According to r2SCAN+D3(BJ), Na3VS2Se2 (Cmm2) has a min. optical phonon freq. at Γ (imag. as negative) of 23.61 cm-1, an orientationally averaged electronic relative permittivity εr,∞ of 2.487 and a long-wavelength refractive index n∞ averaged over polarisation directions of 1.577.
At the DFT-PBEsol level, CdCsSe3Y (#63) shows a min. optical phonon freq. at Γ (imag. as negative) of 33.95 cm-1, an average κL at 300 K of 0.953 W/m-K and an orientation-averaged phonon thermal conductivity at 300 K for isotopically pure material of 0.962 W/m-K.